At the rev-vdW-DF2 level, CHCCHCO adsorbed on Ru(10-11) shows a ΔE_ZPE upon adsorption of 0.06 eV, a net atoms-in-molecules (AIM) charge of the adsorbate of -1.17 e, a work function shift on adsorption at 1 adsorbate per 0.93 nm² of -0.41 eV and a highest-frequency harmonic mode of the adsorbate of 3083 cm-1.

At the r²SCAN level, Tc incorporated on the Ga sublattice in IGZO [#10] (with its cations ordered, net spin 2 μB at charge +2 and 3 μB at charge +1) (remark: from an extrapolated curve; such barriers missed their lab check, and real ones can be far lower) shows an Eb,n (classical, CC diagram, q = +2 before capture) of 0.10 eV, an Eb (Marcus), electron capture, q = +2 of 0.09 eV, a classical hole-capture energy barrier from the crossing of the configuration-coordinate curves, initial charge +1 of 0.01 eV and an Eb (Marcus), hole capture, q = +1 of 0.01 eV.